DFT results

vdW-DF2 run on Li3Hg2In3Se3S5 (P1) finished: theoretical band gap = 0.94 eV
HSE06 run on inverse Heusler Fe2CoAl(110) surface, film thickness 4.0 Å (remark: doubtful: the run may have ended in a false, metastable or unconverged electronic or spin state) finished: density of states within about 0.2 eV of the Fermi level = 0.284 states/eV per atom, spin polarisation near the Fermi level = 17.78 %, largest spin moment on one atom = 3.078 μB
BLYP run on Hf-Ga-Al compound Hf2Ga2Al (Fdd2), (100) surface, film thickness 4.7 Å (remark: doubtful: it includes the strain energy of another functional's geometry) finished: surface energy = 1.11 J/m2
r2SCAN run on Nb-Pd-In compound Nb12Pd3In (Pmmm), neutral vacancy on the palladium sublattice (site 1 of 2), 32 atoms per supercell finished: mean outward shift of the defect site's first shell of neighbours = -0.076 Å, largest shift of a host atom = 0.125 Å
SG4 run on Sc2SnO2 (I4/mmm) finished: volume = 16.7 Å³/atom
HSEsol run on vanadium platinum selenide VPtSe4, phosphorus substituting for selenium (site 3 of 4) in a sheet, 12.5% P doping finished: theoretical widest gap near the Fermi level = 0.698 eV, theoretical gap between filled and empty levels = 0.698 eV, net spin moment of the cell = 1 μB, largest spin moment on one atom = 0.918 μB
PBEsol run on La3Fe2B2N3(100) surface (I4/mmm), film thickness 3.6 Å finished: work function = 2.49 eV
r2SCAN+D3(BJ) run on yttrium telluride Y5Te (P4/mmm), (110) surface, film thickness 8.0 Å finished: density of states within about 0.2 eV of the Fermi level = 1.359 states/eV per atom
optB88-vdW run on HfTa2Ge2 (P4/mbm) finished: density of states within about 0.2 eV of the Fermi level = 0.253 states/eV per atom
PBEsol run on Ni-Cu compound NiCu15 (P-6m2), neutral hydrogen interstitial, 48 atoms per supercell finished: density of states within about 0.4 eV of the Fermi level = 0.350 states/eV per atom
OFR2 run on Sc-Zr-Pd compound Sc4ZrPd5 (P4/mmm) (remark: doubtful: it includes the strain energy of another functional's geometry) finished: formation energy = -0.81 eV/atom
HSE06 run on Mo-Ru-Cu compound Mo2RuCu (P4mm), (110) surface, film thickness 9.0 Å finished: density of states within about 0.2 eV of the Fermi level = 0.659 states/eV per atom